{"compound": "B1 ZnS", "method": "PET-OMAD-S (machine-learned potential)", "energy relative to the R3m (form 1) phase [meV atom⁻¹]": 269.7}